Calculated properties

RPBE//r²SCAN+rVV10 run on α-AlF3(11-20), reaction Al(HCOO)2* + F* + HCOOH(g) → Al(HCOO)3* + HF(g) at a top Al atom (originally bonded to 5 F), 1.39 nm² surface cell (remark: not checked against measurements; a state may be metastable) finished: ΔE_uptake of the ligand = 0.40 eV